Relaxed structures from a DFT study of these cases:
- an O vacancy with 2 N in place of 2 O beside it near the interface of amorphous Al2O3 on amorphous SiO2
- an O vacancy near the interface of amorphous Al2O3 on amorphous SiO2

They can include metastable forms and reference structures, such as a clean host or a free molecule. Learned potentials proposed many of the starting structures, and made any amorphous part.

A periodic cell (Al52N2O145Si35, charge +2), relaxed in r2SCAN:
234
Lattice="11 0 0 0 11 0 0 0 24.3453" pbc="T T T"
Al 2.383 8.359 0.021
Al 5.387 0.974 0.1
Al 2.503 2.86 0.179
O 2.94 6.295 0.26
Si 7.082 7.366 0.266
O 4.18 8.683 0.315
O 1.031 1.921 0.372
O 4.097 2.122 0.521
Si 8.863 5.103 0.498
O 2.35 10.259 0.544
Al 0.841 0.173 0.705
Al 5.991 4.787 0.671
Al 10.525 2.79 0.871
O 9.477 1.492 1.179
O 6.037 6.524 1.246
Al 9.83 7.76 1.194
O 8.069 8.265 1.245
O 7.643 4.331 1.316
Al 3.805 10 1.539
O 5.145 0.129 1.706
O 9.552 6.022 1.696
O 1.905 7.966 1.7
O 2.595 3.549 1.86
Al 2.515 6.334 1.994
Al 4.162 2.855 2.207
O 5.377 4.085 2.165
O 10.896 3.586 2.442
Al 8.474 1.209 2.51
O 0.631 10.819 2.467
O 10.538 8.47 2.59
Al 7.425 9.032 2.831
O 7.505 10.762 2.783
Al 10.588 5.266 2.907
Al 1.275 9.148 2.867
O 7.008 2.163 3.007
O 1.326 5.526 2.996
Al 5.479 6.767 2.995
O 5.81 8.454 3.032
Al 7.019 3.999 3.101
O 3.07 9.848 3.135
Al 5.922 0.749 3.233
Al 1.519 3.637 3.321
O 3.753 6.403 3.308
O 4.385 1.869 3.649
Al 0.282 0.82 3.856
O 9.59 1.36 3.908
O 6.423 5.609 3.996
O 1.567 1.98 4.061
O 8.407 8.311 4.073
O 8.443 3.968 4.17
O 10.112 6.203 4.279
Al 10.214 7.962 4.327
O 2.85 3.984 4.516
O 1.032 8.419 4.497
Al 3.875 10.228 4.629
O 5.551 10.802 4.734
Al 3.165 5.654 4.908
Al 3.187 2.235 5.031
Al 9.331 2.604 5.157
O 10.74 3.744 5.193
O 0.22 10.772 5.312
Al 9.249 5.138 5.367
O 2.988 0.424 5.591
O 3.635 8.733 5.566
Al 6.341 5.879 5.824
Al 7.97 8.232 5.799
Al 1.954 8.188 5.941
O 4.519 5.638 5.995
O 7.997 10.085 5.989
O 8.187 6.365 6.146
O 9.837 8.306 6.146
Al 6.539 0.043 6.231
O 2.095 6.483 6.21
O 6.225 7.689 6.161
Al 9.664 10.586 6.263
Al 1.541 10.97 6.482
O 9.638 1.414 6.553
O 6.821 1.686 6.57
O 8.836 3.803 6.6
O 3.695 2.783 6.791
Al 4.835 8.512 6.799
Al 10.769 3.874 6.985
O 6.275 4.489 7.013
O 10.728 5.655 7.086
Al 7.352 3.143 7.27
O 1.497 3.923 7.285
O 1.719 9.382 7.286
Al 4.496 4.366 7.381
O 5.745 9.956 7.375
O 1.248 1.279 7.572
Al 9.711 7.001 7.597
Al 1.608 5.59 7.803
O 10.221 10.488 7.921
Al 2.354 2.601 7.998
Al 10.513 1.284 8.211
O 3.979 8.626 8.413
O 3.356 5.473 8.466
O 8.622 8.352 8.505
O 10.31 3.09 8.573
O 0.039 7.702 8.738
O 8.746 5.854 8.842
O 7.647 3.259 9.043
Al 2.388 9.229 8.968
O 4.771 3.623 9.113
Al 10.094 9.201 9.109
Al 5.453 9.453 9.053
Al 9.161 4.194 9.37
Al 7.782 7.192 9.487
O 0.962 5.326 9.562
O 2.019 2.678 9.743
O 6.2 8.011 9.732
O 5.31 0.038 9.805
O 2.551 10.809 9.803
Al 6.266 3.738 9.972
N 10.824 0.834 10.056
Al 4.082 5.117 10.092
O 1.96 8.006 10.291
Al 0.495 6.87 10.364
O 8.079 0.328 10.616
O 5.902 5.332 10.556
N 10.631 10.231 10.566
Al 1.566 1.216 10.665
Al 6.484 0.814 10.875
Al 1.371 4.075 10.878
Al 3.955 10.825 11.042
O 9.383 4.297 11.079
O 4.053 6.669 11.126
Si 9.583 0.419 11.154
O 7.771 6.95 11.223
O 10.192 7.722 11.207
O 6.318 2.56 11.326
Al 5.894 7.023 11.339
O 3.994 9.162 11.402
O 3.147 4.189 11.462
Si 3.063 7.893 11.525
O 0.945 5.672 11.941
O 2.858 0.824 12.024
O 0.794 2.597 11.955
O 5.49 0.192 12.168
Si 8.988 7.416 12.22
O 9.642 1.206 12.55
Si 9.074 4.602 12.634
Si 6.393 3.111 12.935
O 2.27 7.666 12.903
O 5.937 7.818 12.894
O 7.553 4.176 12.989
Si 3.436 3.999 13.098
O 9.252 6.118 13.123
O 8.436 8.63 13.128
Si 10.691 2.302 13.183
O 5.036 3.901 13.251
Si 1.566 6.257 13.361
O 10.052 3.719 13.535
Si 2.969 1.059 13.675
Si 5.809 0.376 13.761
O 6.641 1.783 13.819
O 2.825 2.666 13.787
O 2.749 5.242 13.836
Si 6.965 8.546 13.894
O 1.866 0.118 14.342
O 6.603 10.105 14.267
O 4.347 0.595 14.371
O 0.533 6.501 14.545
O 0.025 1.737 14.644
O 7.088 7.776 15.288
Si 0.834 0.629 15.501
Si 10.946 6.529 16.065
O 10.973 10.44 16.109
O 9.764 5.446 16.318
O 10.327 7.995 16.367
O 1.679 1.323 16.661
Si 6.861 7.824 16.893
O 1.166 6.217 17.061
O 5.395 7.236 17.22
Si 10.617 9.325 17.241
O 7.043 9.396 17.357
O 8.172 1.129 17.59
O 1.611 3.701 17.597
O 7.798 6.691 17.552
Si 8.861 5.49 17.684
O 8.251 3.97 17.88
O 3.183 8.229 17.882
Si 1.786 2.168 18.024
Si 1.839 5.207 18.122
O 3.412 5.6 18.141
O 9.396 9.868 18.125
Si 7.944 10.553 18.122
Si 4.198 7.022 18.254
O 0.735 8.987 18.335
Si 8.032 2.491 18.547
O 3.242 1.937 18.693
O 9.799 6.041 18.89
Si 2.208 8.943 18.944
O 0.698 1.623 19.119
O 6.535 2.299 19.173
O 2.674 10.447 19.174
O 1.145 5.282 19.594
O 7.276 10.783 19.587
Si 3.318 0.763 19.815
O 9.056 2.387 19.82
O 4.665 7.144 19.819
Si 6.325 0.993 20.134
O 4.822 0.457 20.178
Si 10.694 5.719 20.203
O 2.316 8.083 20.321
Si 0.782 1.347 20.738
O 9.746 4.673 20.983
Si 3.639 7.469 21.041
O 2.372 1.193 21.081
Si 9.604 3.107 21.177
O 10.958 0.072 21.269
O 10.989 6.793 21.343
O 0.107 2.591 21.509
O 6.607 1.408 21.644
O 3.376 6.175 21.971
O 4.304 8.604 21.994
O 9.9 8.924 22.094
O 8.623 2.807 22.425
Si 10.073 10.467 22.5
Si 10.983 7.814 22.579
O 8.64 0.187 22.677
Si 7.726 1.509 22.788
O 1.494 8.279 22.922
O 2.502 4.043 23.312
Si 3.461 5.325 23.341
Si 5.052 9.114 23.298
O 5.158 10.686 23.345
O 6.445 8.292 23.498
O 4.989 4.862 23.657
O 10.78 10.457 23.945
O 7.936 6.132 23.953
O 10.435 7.3 24.024
O 6.916 1.716 24.178
O 9.966 4.143 24.274

A periodic cell (Al52N2O145Si35, charge +1, net moment 1 μB), relaxed in r2SCAN:
234
Lattice="11 0 0 0 11 0 0 0 24.3453" pbc="T T T"
Al 2.428 8.394 0.112
Al 5.342 1.018 0.164
Al 2.504 2.96 0.247
Si 7.143 7.426 0.245
O 2.913 6.345 0.296
O 1.08 1.961 0.389
O 4.231 8.703 0.379
Si 8.912 5.152 0.455
O 4.095 2.222 0.567
Al 5.995 4.839 0.586
Al 0.939 0.216 0.732
O 2.423 10.265 0.659
Al 10.555 2.821 0.852
O 9.473 1.547 1.168
O 7.636 4.35 1.158
O 6.079 6.559 1.187
Al 9.865 7.726 1.279
O 8.109 8.302 1.253
O 9.54 6 1.726
Al 3.885 9.972 1.706
O 5.127 0.223 1.768
O 1.937 8.01 1.786
O 2.619 3.709 1.908
Al 2.409 6.322 2.034
O 5.418 4.167 2.104
Al 4.173 2.982 2.245
O 10.954 3.532 2.418
Al 8.472 1.253 2.489
O 0.683 10.927 2.5
O 10.545 8.609 2.571
O 7.488 10.845 2.721
Al 7.389 9.117 2.791
Al 5.433 6.81 2.912
O 5.763 8.511 2.907
Al 1.318 9.241 2.917
Al 7.07 4.115 2.978
O 1.188 5.576 3.042
O 7.078 2.276 3.091
Al 10.36 5.115 3.091
Al 5.922 0.862 3.292
O 3.718 6.437 3.289
O 3.106 9.928 3.278
Al 1.504 3.784 3.397
O 4.437 2.041 3.695
O 8.703 4.24 3.719
Al 0.357 0.935 3.872
O 9.578 1.375 3.959
O 6.369 5.665 3.962
O 8.375 8.433 4.041
O 1.611 2.114 4.111
O 10.043 6.38 4.255
Al 10.172 8.1 4.297
O 0.918 8.577 4.532
O 2.897 4.138 4.588
O 5.595 10.874 4.703
Al 9.391 2.924 4.82
Al 3.112 5.841 4.945
Al 3.946 10.226 4.861
O 10.83 3.978 4.963
Al 3.219 2.343 5.052
O 0.217 10.942 5.372
Al 9.258 5.441 5.48
O 3.402 8.612 5.478
O 2.994 0.541 5.619
Al 6.299 6.055 5.764
Al 7.984 8.37 5.766
O 8.092 10.278 5.84
Al 1.742 8.228 5.995
Al 9.569 0.23 6.065
O 4.45 6.132 6.129
O 8.013 6.483 6.115
O 6.215 7.92 6.092
O 8.604 3.861 6.176
O 1.929 6.503 6.213
O 9.809 8.249 6.175
O 10.064 1.961 6.41
Al 6.462 10.963 6.397
Al 1.576 0.072 6.513
O 6.852 1.655 6.613
Al 4.584 8.2 6.684
O 3.625 2.945 6.819
Al 10.716 3.812 6.809
O 6.098 4.531 6.794
O 10.385 5.573 6.908
O 4.986 10.018 6.935
Al 7.242 3.23 7.094
O 1.653 9.485 7.323
O 1.367 4.041 7.397
Al 4.425 4.502 7.415
Al 9.878 7.141 7.628
O 1.315 1.326 7.699
O 9.806 -0.001 7.876
Al 1.534 5.741 7.905
Al 2.337 2.748 8.055
O 7.008 10.286 8.104
Al 10.604 1.536 8.25
O 0.515 7.246 8.414
O 3.971 8.442 8.428
O 10.223 3.234 8.538
O 3.283 5.509 8.511
O 8.961 8.44 8.684
Al 5.507 9.527 8.666
Al 8.566 10.139 8.742
O 7.596 3.491 8.867
O 8.857 6.003 8.88
Al 2.434 9.19 8.921
O 4.748 3.701 9.094
Al 9.126 4.324 9.342
Al 7.902 7.333 9.512
O 6.275 8.053 9.649
O 2.032 2.682 9.817
O 5.186 10.883 9.797
Al 6.255 3.733 9.94
O 1.021 5.318 9.913
O 2.556 10.697 9.893
N 10.927 0.859 10.124
Al 4.063 5.159 10.138
Al 0.517 6.992 10.184
O 1.936 8.105 10.316
N 8.239 10.984 10.399
O 5.882 5.307 10.621
Al 6.54 0.578 10.708
Al 1.742 1.149 10.683
O 9.388 4.151 11.044
Si 9.569 0.584 11.085
Al 1.401 3.989 11.067
O 4.063 6.768 11.078
Al 4.01 10.643 11.123
O 6.435 2.401 11.172
O 7.843 6.963 11.218
Al 5.934 7.055 11.266
O 10.329 7.647 11.265
O 3.227 4.192 11.52
Si 2.959 7.846 11.608
O 3.718 9.178 11.937
O 3.051 0.879 12.005
O 0.779 2.319 11.976
O 5.652 0.006 12.112
Si 9.085 7.321 12.231
O 0.911 4.91 12.508
O 9.64 1.027 12.592
Si 9.102 4.479 12.596
Si 6.499 2.953 12.797
O 1.998 7.297 12.761
O 7.538 4.138 12.861
O 6.017 7.789 12.861
Si 3.544 3.955 13.145
O 9.338 5.984 13.09
Si 10.696 2.143 13.24
O 5.11 3.615 13.213
O 8.547 8.483 13.218
Si 1.605 5.916 13.54
O 9.9 3.473 13.553
Si 5.967 0.283 13.685
Si 3.11 1.073 13.657
O 6.872 1.646 13.667
O 2.811 2.658 13.808
Si 7.037 8.453 13.909
O 3.049 5.239 13.972
O 2.039 0.102 14.348
O 4.53 0.663 14.298
O 6.704 10.02 14.291
O 0.061 1.578 14.678
O 0.671 6.298 14.769
O 7.07 7.692 15.323
Si 0.989 0.552 15.516
O 0.171 10.334 16.12
Si 0.006 6.451 16.228
O 10.384 7.934 16.428
O 9.812 5.384 16.473
O 1.786 1.325 16.658
Si 6.874 7.781 16.932
O 1.169 6.21 17.306
O 5.425 7.165 17.3
Si 10.676 9.287 17.262
O 7.053 9.364 17.373
O 8.166 1.129 17.625
O 7.851 6.7 17.625
O 1.614 3.669 17.684
Si 8.875 5.469 17.809
O 3.165 8.114 17.887
O 8.213 3.969 17.967
Si 1.818 2.124 18.056
O 9.422 9.89 18.055
Si 7.954 10.538 18.122
Si 1.863 5.145 18.288
O 3.442 5.524 18.293
Si 4.217 6.961 18.326
O 0.742 8.991 18.417
Si 8.028 2.475 18.607
O 3.255 1.933 18.778
Si 2.248 8.919 18.935
O 9.794 5.988 19.044
O 2.816 10.407 19.022
O 0.705 1.505 19.083
O 6.538 2.261 19.233
O 7.292 10.743 19.597
Si 3.344 0.69 19.822
O 1.151 5.175 19.75
O 9.073 2.384 19.861
O 4.676 7.179 19.88
Si 6.351 0.946 20.185
O 4.84 0.432 20.255
Si 10.711 5.663 20.349
O 2.341 8.155 20.362
Si 0.754 1.245 20.709
O 2.324 0.979 21.066
O 9.758 4.626 21.14
Si 3.647 7.526 21.098
O 10.803 0.059 21.226
Si 9.655 3.045 21.24
O 0.188 2.555 21.457
O 0.048 6.757 21.457
O 6.68 1.359 21.68
O 3.321 6.228 21.99
O 4.331 8.639 22.05
O 9.945 8.882 22.201
O 8.738 2.65 22.504
Si 10.069 10.441 22.555
Si 0.059 7.802 22.68
O 8.594 0.05 22.82
Si 7.749 1.422 22.876
O 1.558 8.323 22.988
O 2.466 4.103 23.341
Si 3.417 5.389 23.363
Si 5.067 9.168 23.36
O 5.128 10.742 23.387
O 6.486 8.38 23.509
O 4.958 4.927 23.606
O 8.024 6.228 23.907
O 10.9 10.559 23.914
O 10.547 7.286 24.129
O 6.898 1.709 24.222
O 10.014 4.181 24.242

A periodic cell (Al52N2O145Si35, charge +3, net moment 1 μB), relaxed in r2SCAN:
234
Lattice="11 0 0 0 11 0 0 0 24.3453" pbc="T T T"
Al 2.378 8.374 -0.002
Al 5.412 0.968 0.079
Al 2.516 2.84 0.152
O 2.966 6.286 0.24
Si 7.081 7.351 0.254
O 4.173 8.693 0.298
O 1.036 1.913 0.366
O 4.113 2.107 0.501
Si 8.872 5.096 0.5
O 2.329 10.264 0.544
Al 0.812 0.172 0.719
Al 6.014 4.775 0.671
Al 10.542 2.789 0.879
Al 9.838 7.777 1.149
O 9.528 1.469 1.207
O 6.041 6.517 1.247
O 8.071 8.256 1.23
O 7.666 4.332 1.349
Al 3.796 10.012 1.514
O 5.154 0.118 1.689
O 9.577 6.038 1.673
O 1.908 7.956 1.677
O 2.605 3.517 1.847
Al 2.55 6.338 1.965
Al 4.178 2.833 2.183
O 5.387 4.072 2.166
Al 8.489 1.185 2.51
O 10.899 3.603 2.453
O 0.627 10.803 2.487
O 10.545 8.443 2.573
Al 7.439 9.009 2.819
Al 1.281 9.134 2.849
O 7.52 10.738 2.777
Al 10.642 5.306 2.86
O 7.016 2.136 2.98
O 1.373 5.526 2.988
Al 5.498 6.756 2.99
Al 7.016 3.968 3.109
O 5.829 8.439 3.06
O 3.078 9.833 3.12
Al 5.935 0.726 3.209
Al 1.536 3.616 3.297
O 3.774 6.398 3.295
O 4.391 1.852 3.635
Al 0.274 0.801 3.876
O 9.579 1.326 3.933
O 6.441 5.604 4.002
O 1.561 1.966 4.069
O 8.418 8.28 4.067
O 8.366 3.894 4.272
O 10.12 6.158 4.276
Al 10.219 7.931 4.303
O 2.849 3.967 4.511
O 1.033 8.401 4.484
Al 3.891 10.211 4.606
O 5.565 10.786 4.718
Al 3.165 5.642 4.871
Al 3.195 2.221 5.009
Al 9.289 2.532 5.206
O 10.694 3.682 5.236
O 0.235 10.751 5.344
Al 9.264 5.071 5.361
O 3.016 0.412 5.586
O 3.642 8.723 5.563
Al 6.339 5.856 5.818
Al 7.971 8.213 5.784
Al 1.96 8.167 5.923
O 4.515 5.615 5.972
O 8.003 10.052 6.005
O 9.849 8.326 6.144
Al 6.557 0.036 6.2
O 8.236 6.348 6.168
O 2.086 6.458 6.184
O 6.242 7.659 6.192
Al 9.695 10.462 6.304
O 6.849 1.684 6.52
Al 1.579 10.953 6.469
O 9.641 1.331 6.59
O 8.843 3.775 6.687
O 3.692 2.77 6.79
Al 4.848 8.512 6.789
Al 10.748 3.82 7.016
O 6.265 4.495 7.045
O 10.735 5.608 7.101
Al 7.325 3.132 7.274
O 1.477 3.877 7.309
O 1.722 9.362 7.281
Al 4.471 4.37 7.363
O 5.748 9.969 7.362
O 1.266 1.214 7.622
Al 9.666 6.928 7.56
Al 1.584 5.568 7.768
Al 2.363 2.572 8.002
O 10.199 10.431 8.016
Al 10.522 1.23 8.19
O 3.333 5.489 8.442
O 3.989 8.641 8.41
O 8.598 8.281 8.496
O 10.306 2.995 8.629
O 0.042 7.638 8.701
O 8.72 5.792 8.845
Al 2.401 9.222 8.95
Al 5.456 9.481 9.036
O 7.603 3.207 9.059
O 4.721 3.626 9.116
Al 10.069 9.063 9.131
Al 9.129 4.129 9.363
Al 7.716 7.12 9.451
O 0.961 5.298 9.554
O 6.188 8.042 9.729
O 5.275 0.059 9.806
O 1.996 2.658 9.755
Al 6.226 3.77 9.949
O 2.5 10.785 9.855
Al 4.049 5.143 10.067
N 10.797 0.709 10.187
Al 0.489 6.839 10.341
O 1.929 8.025 10.286
O 5.886 5.388 10.479
N 10.456 10.344 10.533
O 8.032 0.462 10.665
Al 1.62 1.237 10.721
Al 6.405 0.898 10.872
Al 1.357 4.08 10.874
O 9.384 4.237 11.073
O 4.024 6.674 11.128
O 10.151 7.796 11.086
Al 3.948 10.809 11.073
O 7.749 6.945 11.194
Si 9.476 0.552 11.29
O 6.259 2.629 11.337
Al 5.867 7.064 11.327
O 3.984 9.152 11.419
O 3.126 4.204 11.457
Si 3.034 7.898 11.526
O 0.91 5.704 11.92
O 0.78 2.573 11.968
O 2.864 0.828 12.051
O 5.465 0.227 12.173
Si 8.97 7.453 12.15
Si 9.087 4.625 12.614
O 9.632 1.248 12.693
Si 6.374 3.178 12.947
O 2.224 7.691 12.893
O 5.945 7.855 12.879
O 7.569 4.208 12.992
O 9.295 6.159 13.032
Si 3.43 4.042 13.098
O 8.439 8.671 13.062
Si 10.726 2.361 13.268
O 5.033 4 13.254
Si 1.522 6.283 13.36
O 10.088 3.789 13.541
Si 2.976 1.082 13.707
Si 5.807 0.411 13.768
O 6.609 1.836 13.811
O 2.853 2.691 13.781
O 2.703 5.266 13.822
Si 6.981 8.582 13.874
O 6.637 10.151 14.233
O 1.843 0.163 14.349
O 4.347 0.596 14.396
O 0.487 6.531 14.53
O 0.065 1.821 14.725
O 7.125 7.815 15.263
Si 0.848 0.659 15.556
Si 10.923 6.549 16.067
O 10.966 10.466 16.115
O 9.739 5.465 16.297
O 10.319 8.02 16.369
O 1.72 1.309 16.711
Si 6.87 7.853 16.874
O 1.161 6.219 17.027
O 5.391 7.286 17.172
Si 10.621 9.341 17.254
O 7.063 9.422 17.335
O 7.782 6.702 17.533
O 8.177 1.145 17.59
O 1.667 3.711 17.582
Si 8.845 5.501 17.673
O 8.241 3.981 17.875
O 3.211 8.303 17.886
Si 1.825 2.19 18.061
Si 1.854 5.228 18.099
O 3.415 5.657 18.106
O 9.407 9.889 18.142
Si 7.954 10.572 18.125
Si 4.211 7.073 18.231
O 0.75 8.995 18.328
Si 8.03 2.503 18.553
O 3.277 1.944 18.725
O 9.798 6.061 18.859
Si 2.215 8.966 18.964
O 0.728 1.676 19.159
O 6.536 2.301 19.181
O 2.631 10.473 19.259
O 1.145 5.293 19.562
O 7.284 10.789 19.589
O 9.062 2.401 19.819
O 4.693 7.163 19.793
Si 3.33 0.782 19.861
Si 6.33 0.993 20.141
O 4.834 0.439 20.193
Si 10.696 5.737 20.17
O 2.33 8.057 20.307
Si 0.812 1.39 20.78
O 9.751 4.695 20.956
Si 3.663 7.458 21.021
O 2.405 1.263 21.125
Si 9.599 3.135 21.175
O 0.029 0.092 21.321
O 10.99 6.822 21.298
O 0.092 2.613 21.542
O 6.61 1.409 21.653
O 3.416 6.16 21.952
O 4.305 8.602 21.98
O 9.903 8.949 22.067
O 8.596 2.861 22.413
Si 10.978 7.827 22.543
Si 10.095 10.48 22.51
O 8.683 0.241 22.666
Si 7.739 1.539 22.781
O 1.489 8.281 22.904
O 2.522 4.035 23.298
Si 3.488 5.312 23.324
Si 5.057 9.109 23.282
O 5.178 10.679 23.331
O 6.441 8.273 23.487
O 5.011 4.842 23.658
O 7.924 6.103 23.953
O 10.415 7.294 23.978
O 10.753 10.411 23.982
O 6.941 1.722 24.184
O 9.972 4.132 24.28

A periodic cell (Al52N2O145Si35, charge +1, net moment 1 μB), relaxed in r2SCAN:
234
Lattice="11 0 0 0 11 0 0 0 24.3453" pbc="T T T"
Al 2.406 8.286 0.077
Al 5.343 0.968 0.155
Al 2.511 2.907 0.219
Si 7.113 7.37 0.25
O 2.889 6.286 0.284
O 1.083 1.915 0.387
Si 8.898 5.102 0.435
O 4.212 8.616 0.36
O 4.093 2.159 0.573
Al 6.004 4.79 0.625
O 2.414 10.202 0.57
Al 0.939 0.156 0.674
Al 10.538 2.767 0.818
O 9.418 1.522 1.104
O 7.652 4.298 1.188
O 6.076 6.511 1.228
O 8.082 8.273 1.238
Al 9.836 7.704 1.255
Al 3.855 9.931 1.603
O 9.532 5.975 1.69
O 5.119 0.154 1.768
O 1.893 7.929 1.753
O 2.643 3.701 1.863
Al 2.406 6.249 2.039
O 5.437 4.116 2.146
Al 4.179 2.939 2.238
O 10.949 3.502 2.377
O 0.648 10.825 2.421
Al 8.476 1.238 2.477
O 10.517 8.526 2.596
Al 7.372 9.071 2.783
O 7.474 10.812 2.766
O 5.751 8.461 2.941
Al 1.264 9.151 2.881
Al 7.125 4.071 3.024
Al 10.338 5.075 3.026
Al 5.448 6.75 2.973
O 7.073 2.233 3.118
O 1.18 5.5 3.053
O 3.049 9.855 3.168
Al 5.92 0.818 3.278
Al 1.499 3.676 3.312
O 3.709 6.376 3.319
O 4.421 1.964 3.681
Al 0.322 0.87 3.778
O 9.621 1.396 3.84
O 8.775 4.21 3.764
O 1.647 1.984 3.962
O 6.435 5.604 4
O 8.339 8.359 4.03
O 10.069 6.285 4.27
Al 10.171 8.011 4.31
O 1.002 8.45 4.524
O 2.786 4.026 4.566
Al 3.825 10.282 4.66
O 5.509 10.838 4.746
Al 3.188 2.286 5.044
Al 3.104 5.694 4.951
Al 9.387 2.652 5.079
O 10.861 3.655 5.163
O 0.212 10.861 5.258
Al 9.179 5.28 5.392
O 2.961 0.491 5.619
O 3.563 8.797 5.596
Al 7.885 8.33 5.749
Al 6.282 5.932 5.828
O 7.942 10.175 5.928
O 4.472 5.654 6.004
O 6.122 7.756 6.039
Al 1.883 8.28 5.997
O 8.482 3.783 6.132
O 8.076 6.482 6.149
O 9.765 8.402 6.088
Al 9.617 10.684 6.163
Al 6.473 0.081 6.269
O 2.079 6.594 6.379
Al 1.471 0.084 6.487
O 9.518 1.477 6.482
O 6.595 1.693 6.739
O 3.682 2.845 6.808
O 10.402 5.66 6.785
Al 4.783 8.548 6.798
Al 0.017 4.058 6.856
O 6.257 4.59 7.078
Al 7.282 3.166 7.215
O 1.689 9.506 7.316
O 1.645 4.182 7.397
Al 4.529 4.395 7.429
O 5.757 9.93 7.386
O 1.195 1.497 7.458
Al 9.564 7.025 7.483
O 10.262 10.594 7.784
Al 2.364 2.7 8.032
Al 1.944 5.763 8.036
Al 10.448 1.446 8.127
O 10.255 3.304 8.264
O 8.524 8.392 8.373
O 3.957 8.676 8.421
O 3.607 5.615 8.554
O 10.934 7.702 8.579
O 8.738 5.921 8.824
Al 10.017 9.275 8.884
O 7.678 3.326 8.979
Al 2.398 9.367 8.97
O 4.768 3.607 9.141
Al 5.465 9.438 9.059
Al 9.182 4.258 9.296
Al 7.812 7.264 9.505
O 1.14 5.506 9.69
O 5.277 0.001 9.809
O 2.012 2.78 9.762
O 6.204 8.01 9.768
O 2.534 10.909 9.82
N 10.74 1.161 9.921
Al 6.293 3.706 9.96
Al 4.154 5.099 10.2
Al 0.45 7.079 10.173
O 1.97 8.068 10.184
O 8.11 0.345 10.435
Al 1.468 1.276 10.615
O 5.942 5.295 10.618
N 10.391 9.801 10.555
Al 6.532 0.733 10.829
Si 9.682 0.286 10.901
Al 1.397 4.043 11.031
O 9.554 4.293 10.982
O 4.084 6.702 11.128
Al 3.96 10.841 11.08
O 7.845 6.979 11.231
O 6.266 2.469 11.255
Al 5.942 7.006 11.368
O 10.364 7.407 11.425
O 3.228 4.181 11.539
Si 3.011 7.869 11.491
O 3.864 9.191 11.503
O 0.842 2.439 11.995
O 2.961 0.9 12.05
O 5.596 0.069 12.153
O 0.908 5.175 12.302
Si 9.06 7.269 12.313
O 9.746 0.894 12.425
Si 9.14 4.468 12.541
O 7.563 4.118 12.707
Si 6.443 3.028 12.849
O 2.107 7.486 12.753
O 5.988 7.808 12.912
Si 10.654 2.051 13.107
Si 3.52 4.001 13.184
O 9.218 5.933 13.195
O 8.53 8.475 13.247
O 5.116 3.798 13.304
Si 1.588 6.079 13.438
O 9.899 3.416 13.456
Si 5.925 0.331 13.727
Si 3.068 1.098 13.689
O 6.798 1.719 13.724
O 2.852 2.695 13.875
O 2.951 5.301 13.938
Si 7.029 8.494 13.931
O 4.484 0.665 14.346
O 6.694 10.064 14.294
O 2.023 0.112 14.397
O 10.995 1.545 14.595
O 0.607 6.423 14.654
O 7.062 7.725 15.336
Si 0.898 0.561 15.484
Si 10.962 6.484 16.135
O 0.116 10.324 16.113
O 9.79 5.391 16.403
O 10.301 7.939 16.409
O 1.637 1.346 16.662
Si 6.861 7.791 16.935
O 1.153 6.234 17.186
Si 10.634 9.279 17.25
O 5.401 7.199 17.283
O 7.041 9.366 17.395
O 8.142 1.126 17.62
O 1.609 3.709 17.627
O 7.812 6.674 17.605
Si 8.863 5.464 17.747
O 8.219 3.957 17.936
O 3.176 8.201 17.912
Si 1.764 2.168 18.027
O 9.409 9.895 18.084
Si 7.941 10.54 18.132
Si 1.837 5.194 18.203
O 3.411 5.58 18.229
Si 4.196 7.005 18.305
O 0.701 8.924 18.392
Si 8.008 2.475 18.59
O 3.219 1.924 18.703
O 9.784 5.999 18.974
Si 2.188 8.921 18.958
O 0.67 1.641 19.123
O 2.645 10.437 19.137
O 6.517 2.274 19.228
O 7.274 10.756 19.605
O 1.14 5.229 19.677
Si 3.293 0.737 19.807
O 9.038 2.373 19.858
O 4.662 7.16 19.866
O 4.798 0.423 20.177
Si 6.308 0.95 20.163
Si 10.692 5.682 20.278
O 2.307 8.098 20.355
Si 0.748 1.312 20.727
O 2.337 1.142 21.075
O 9.751 4.636 21.069
Si 3.626 7.485 21.077
O 10.898 0.023 21.183
Si 9.581 3.069 21.229
O 10.996 6.765 21.407
O 0.074 2.519 21.56
O 6.581 1.333 21.683
O 3.342 6.188 21.991
O 4.296 8.61 22.031
O 9.91 8.899 22.148
O 8.574 2.772 22.457
Si 10.082 10.459 22.483
Si 0.005 7.8 22.634
O 8.637 0.151 22.698
Si 7.702 1.458 22.828
O 1.516 8.267 22.967
O 2.485 4.043 23.308
Si 5.045 9.1 23.342
Si 3.426 5.335 23.355
O 5.11 10.673 23.412
O 6.459 8.306 23.497
O 4.96 4.881 23.647
O 7.977 6.162 23.907
O 10.868 10.539 23.872
O 10.468 7.293 24.081
O 6.883 1.671 24.211
O 10.01 4.145 24.22
